According to ωB97X-D3(BJ), the TS for the homogeneous vapor-phase exchange of ligands that converts Co(CH2CHCH2)(CO)3 and BCl3 into CoCl(CO)3 and BCl2CH2CHCH2 (step 1 of 2 on the singlet surface) has a distance between the B and C atoms that become bonded in the reaction of 1.63 Å and a Mayer bond order of the B–C bond formed in the reaction of 0.97.